{"formula": "VTa2O6", "sg": "C2/m", "case": "at 300 kelvin", "xc": "r2SCAN+U", "frequency at which the normalised accumulated lattice thermal conductivity for 100 nm crystallites reaches 50% [cm⁻¹]": 83, "frequency at which the normalised accumulated lattice thermal conductivity for 100 nm crystallites reaches 90% [cm⁻¹]": 417}
{"formula": "CuLaO3", "sg": "Pbcm", "case": "at 300 kelvin", "xc": "DFT (r2SCAN)", "frequency at which the normalised accumulated lattice thermal conductivity for 100 nm crystallites reaches 50% [cm⁻¹]": 78, "frequency at which the normalised accumulated lattice thermal conductivity for 100 nm crystallites reaches 90% [cm⁻¹]": 238}
{"formula": "ZnMnF6", "sg": "R-3", "case": "at 600 K", "xc": "r2SCAN+U", "frequency at which the normalised accumulated lattice thermal conductivity for 100 nm crystallites reaches 50% [cm⁻¹]": 69, "frequency at which the normalised accumulated lattice thermal conductivity for 100 nm crystallites reaches 90% [cm⁻¹]": 238}
{"formula": "Ba2YbB2O6Cl", "sg": "P21/m", "case": "at 600 kelvin", "xc": "DFT (r2SCAN)", "frequency at which the normalised accumulated lattice thermal conductivity for 100 nm crystallites reaches 50% [cm⁻¹]": 47, "frequency at which the normalised accumulated lattice thermal conductivity for 100 nm crystallites reaches 90% [cm⁻¹]": 255}